DFT-PBEsol predicts that trigonal Co8Rh5Ir3 in P3m1, trigonal has a ΔH_f of 0.1 eV per atom. vdW-DF predicts that trigonal GaLaN2 in P3121, trigonal (remark: doubtful: it includes the strain energy of another functional's geometry) has a ΔH_f of -1.1 eV per atom. PET-MAD-S 1.6 (machine-learned potential) predicts that rhombohedral InKH in R-3m, rhombohedral has a ΔH_f of -0.2 eV per atom. DFT-r2SCAN gives monoclinic In2Cu6Au in C2/m, monoclinic a ΔH_f of 0.0 eV per atom.